First-principles data

Task: estimate the DFT-PBE result for cubic yttrium oxide in Ia-3.
Answer: lattice parameter along the a axis 10.66 Å, mass density 4.955 g cm⁻³, average nearest-neighbor distance 2.263 Å and shortest Y nearest-neighbor distance 2.260 Å
Experimentally, it has a = 10.6 Å and a density of 5.01 g/cm³ (298 K).